{"formula": "w-AlN", "case": "N vacancy next to an Y-on-Al substitution, charge -2, spin 1/2, about Cs symmetry, nucleus: Al with 4 N at 1.86 to 1.90 Å, 5.3 Å from the atom with the most spin, mean of 2 alike", "xc": "r2SCAN on HSE06 geometries", "e²qQ/h of ²⁷Al [MHz]": -3.03, "net unpaired spin inside the atomic Voronoi polyhedron [electrons]": 0.013}
{"formula": "alpha-Al2O3", "sg": "R-3c", "case": "C on O's site next to Mg on Al's site, charge -1, spin 1, about C1 symmetry, nucleus: Al with 5 O at 1.87 to 2.01 Å and 1 C at 1.90 Å, 1.9 Å from the atom with the most spin", "xc": "DD-PBE0 on HSE06 geometries", "e²qQ/h of ²⁷Al [MHz]": -14.0, "net unpaired spin inside the atomic Voronoi polyhedron [electrons]": 0.012}